Computed values

PBEsol ΔSCF on r2SCAN+rVV10 geometries predicts that a surface Ir atom (bonded to 9 Ir, and to C of the adsorbate; level with the adsorbate-free surface's top heavy atom) beside intact adsorbed (1,3-cyclohexadiene)(methylcyclopentadienyl)iridium on bare Ir(111) (coverage 0.98 per nm²) (remark: its lab check passed, but had no case like this; partly dissociated, with a bond stretched by over 18%) has an EB(Ir 4f7/2) (EF = 0, calibrated to one experimental line) of 60.52 eV and an Ir 4f7/2 binding energy shift relative to the substrate peak of -0.29 eV.